{"formula": "ordered CuBTe₀.₂₅Se₁.₇₅", "sg": "P1, No. 1", "case": "gap: HSE06, wavelength: 450, period: 100, width: 30, height: 150", "xc": "Meep, on r2SCAN with the gap of HSE06", "wire-grid extinction ratio at 450 nm [dB]": 1.4, "wire-grid transmittance at 450 nm [%]": 97}